DFT results

Task: estimate the r2SCAN+rVV10 result for the polar Pca2₁ phase of ZrO₂ with 6.25 cat.% Y and compensating vacancies on 1.56% of O sites (epitaxial constraint: polar phase (001), biaxial strain +2%, orientation of lowest energy for this phase, 1 SQS, Zr₃₀Y₂O₆₃).
Answer: Y effective coordination number 6.3, average bond length of Y 2.273 Å, Zr effective coordination number 6.5, average bond length of Zr 2.150 Å, O effective coordination number 3.3 and average bond length of O 2.155 Å

Task: estimate the LAK on r2SCAN geometries result for an In atom (bonded to 6 O at 2.04 to 2.64 Å) in amorphous InGaZnO4 (defect-free, quenched sample 6) (remark: such values missed their lab check, which had only other elements; a learned potential made the glass).
Answer: indium-115 quadrupolar coupling C_Q 156 MHz

Task: estimate the r2SCAN meta-GGA result for hydrogen in an interstitial position in quartz (silicon(IV) oxide) [P3₂21, no. 154] (charge state +1, C1 symmetry) (remark: may depend on the cell's size and k-points).
Answer: hydrogen–oxygen bond distance in the defect center 0.998 Å, d(H···O) from the defect H to the closest acceptor it faces 1.931 Å and total spin magnetic moment 0 μB

Q: What does r2SCAN-D4//ωB97X-D3(BJ) give for the gas-phase dissociative electron attachment e⁻ + C3H6 → C2H3 + CH3⁻ (parent molecule: propene) (remark: not checked against measurements)?
A: The thermochemical threshold at 0 K is 4.08 eV.

Q: What does HISS give for a Ge dangling bond (backed by three Ge) with added OH near the interface of Al2O3 on Ge(001) (0.5 Å above the lower Ge(001)/Al₂O₃ interface, in the Ge, interface 2) (remark: one site in one model; shallow levels aren't counted; a lower structure may be missing)?
A: The thermodynamically stable charge state across the entire band gap of Ge is 0.00 e.

Q: What does rev-vdW-DF2 give for adsorbed cyclo-CCCCCH(O)CH on the (110) surface of molybdenum?
A: The nearest surface Mo distance from adsorbate O is 2.17 Å, the nearest surface Mo distance from adsorbate C is 2.13 Å, the O–C bond length in the adsorbate is 1.47 Å, the largest C-H bond length inside the adsorbate is 1.11 Å and the maximum C-C bond length within the adsorbate is 1.54 Å.

Task: estimate the harmonic transition-state theory on rev-vdW-DF2 result for the reaction SiF2N(CH3)2* → SiFN(CH3)2* + F* on Si-terminated Mo3Si(110) (remark: this method missed its lab check on barriers).
Answer: log10 kf(200 °C) in s⁻¹ 5.0, log10 kf(300 °C) in s⁻¹ 6.4, log10 kf(400 °C) in s⁻¹ 7.3 and 300 °C reverse rate constant per site at unit coverages, log10(k/s⁻¹) 9.8

Q: What does PBEsol on rescaled r2SCAN geometries give for B bound to the Si vacancy in cubic RuSi (ruthenium monosilicide) [Pm3̄m, no. 221] (boron with 4 Ru and 1 Si in its coordination shell) (remark: not checked against measurements)?
A: The vacancy trapping energy of interstitial boron neglecting zero-point energy (positive when trapping is favorable) is 1.68 eV and the zero-point-corrected vacancy binding energy E_bind of interstitial B (ZPE from r2SCAN, positive when binding is favorable) is 1.72 eV.

Q: What does RPBE//rev-vdW-DF2 give for orthorhombic Rh₂Si(011) surface [Pnma, no. 62] (outer planes as cut: Rh2/Si2/Si2/Rh2 at depths of 0.0/0.1/1.1/1.3 Å, axes: 5.5 × 3.9 × 7.4 Å) (remark: not checked against measurements)?
A: The work function Φ is 4.24 eV.

Task: estimate the B2GP-PLYP-D3(BJ)//ωB97X-D3(BJ) result for the gas-phase dissociative ionization e⁻ + InCl2(OPh) → InCl2 + OPh⁺ + 2 e⁻ (remark: not checked against measurements).
Answer: thermochemical threshold at 0 K 10.81 eV

Task: estimate the ωB97X-D3(BJ) result for gaseous guan⁻ (singlet, anion of: the neutral radical of the N,N'-diisopropyl-2-dimethylamidoguanidinato ligand).
Answer: shortest C–H bond distance 1.099 Å, greatest internuclear distance among the carbon–hydrogen bonds 1.113 Å, internuclear distance of the C–C bond 1.536 Å, shortest C–N bond distance 1.315 Å and greatest internuclear distance among the carbon–nitrogen bonds 1.464 Å

Q: What does r2SCAN meta-GGA give for an excess Ca atom in non-crystalline InGaZnO₄ (charge state +2, averaged over cells) (remark: not checked against measurements; a learned potential made the glass; a lower path may be missing)?
A: The Em for migration 10 Å away from the lowest-energy site is 2.99 eV.

Q: What does RPBE at r2SCAN's lattice give for the hydrogen-vacancy pair (Hᵢ–V_N) in GaN (gallium mononitride) (charge +2, C3v symmetry, local vibrational mode: the 2nd highest of 2) (remark: the H fills the vacancy; may lie within the host's longitudinal optical band)?
A: The vibrational wavenumber in the harmonic approximation using a cell with 72 sites and a single k point is 741 cm-1.

Task: estimate the r2SCAN+rVV10 result for a polar o-phase (Pca21) Hf₀.₅Zr₀.₅O₂ (001) film with 6 layers of metal ions and vacuum on both sides (polar axis c, Hf and Zr in alternate planes, 1×2 cell, with 2 × (OH⁻ added on the positive face and H⁺ added on the negative face), doped with 1 Si for Hf per 53 Å² cell, dopants in the middle layers) (remark: not checked against measurements; the doped film is only metastable; sensitive to the arrangement of H; the k-mesh can miss a band edge).
Answer: ionization energy (IE) of the surface toward which the polarization points 7.01 eV, ionization energy of the negative polar surface 4.94 eV, electron affinity (EA) on the face with positive polarisation charge 3.83 eV, χ (P⁻ surface) 1.76 eV and calculated VBM–CBM gap (counting any surface states) 3.18 eV

Q: What does DFT (PBEsol) give for Ta2AlC MAX phase [P63/mmc] (remark: not checked against measurements)?
A: The ballistic-limit conductance per cross-sectional area, current crossing the (0001) plane is 0.262 ×10¹⁵ S/m², the ballistic-limit conductance per cross-sectional area, current crossing the (101̄0) plane is 0.665 ×10¹⁵ S/m², the ballistic-limit conductance per cross-sectional area, current crossing the (112̄0) plane is 0.676 ×10¹⁵ S/m², the ballistic-limit conductance per cross-sectional area, current crossing the (101̄1) plane is 0.657 ×10¹⁵ S/m² and the direction-averaged specific Sharvin conductance is 0.565 ×10¹⁵ S/m².

Q: What does r2SCAN+rVV10 give for Y/Mo co-doped tetragonal ZrO₂ (P42/nmc) with 12.5% Y and 6.25% Mo on the cation sites (fully relaxed Zr₂₆Y₄Mo₂O₆₄ supercell, one special quasi-random structure)?
A: The Q_Bader(Y), mean is 2.26 e, the Q_Bader(Zr), mean is 2.70 e, the Q_Bader(Mo), mean is 2.83 e and the Q_Bader(O), mean is -1.32 e.